Calculated properties

Ca3HfO5 (space group P-1, triclinic); DFT (r2SCAN); atomic volume 13 A^3/atom
La2CuFeO6 (space group R-3, rhombohedral); r²SCAN+U; atomic volume 12 A^3/atom